First-principles data

amorphous InGaZnO4 with a low mass density of 5.53 g cm⁻³, O atom (bonded to 4 In; 3.14 Å from the defect) at interstitial H (charge +1; as a hydroxyl; nearest metals Zn at 2.4 Å, Ga at 2.5 Å, Ga at 2.5 Å, In at 2.6 Å and In at 3.0 Å) by LAK on r2SCAN geometries (remark: such values missed their lab check; a learned potential made the glass) -> NQCC C_Q for ¹⁷O 2.28 MHz